According to r2SCAN on r2SCAN+rVV10 geometries, a C atom (in C4H13N2Sn; bonded to 3 H and N; one of 4 alike) of the adsorbed product of the step O-Sn(NMe2)3* → O-SnH(NMe2)2* + MeN=CH2 (earlier: Sn(NMe2)4 binds at O-H and loses NMe2 as HNMe2) on OH-terminated α-cristobalite SiO$_{2}$(101) bearing 4.9 single Si–OH groups per square nanometer (surface coverage 0.61 nm⁻²) (remark: the product may have lower forms) has a Bader charge of C (ground state) of 0.33 e, a Bader charge of C (with the core hole, counting its charge) of -0.78 e, an adsorbate's gain of Bader electrons with the core hole (which overstates the charge transfer) of 0.09 and a range of the initial-state C 1s shifts over the like atoms (highest less lowest) of 0.46 eV.